DFT results

When 1T-hafnium diselenide (P-3m1) is calculated with r²SCAN+rVV10, the electron effective mass is 0.49 m_0.
When MgSbF5 (P21/c) (-0.8% biaxial strain in the (010) plane) is calculated with DFT-LDA, the electron effective mass is 0.89 m_0.
We ran PBE+rVV10L on Ba2ZrPbO6 (Fm-3m) (-3% biaxial strain in the (001) plane) and found that its electron effective mass is 0.37 m_0.
We ran DFT (PBEsol) on Ba2SrTi3O9 (P4mm) and found that its electron effective mass is 0.58 m_0.
We ran DFT (PBE) on HfZr2TiO8 (I-4) (+3% uniaxial strain along [001], other dimensions held) and found that its electron effective mass is 2.86 m_0.
We ran mBJ on ScGe2TaO6 (Fm-3m) and found that its electron effective mass is 0.35 m_0.
We ran r2SCAN meta-GGA on BaSrTiZrO6 (Pmmm) and found that its electron effective mass is 0.66 m_0.
When MgCdZn2S4 (Amm2) is calculated with r2SCAN meta-GGA, the electron effective mass is 0.20 m_0.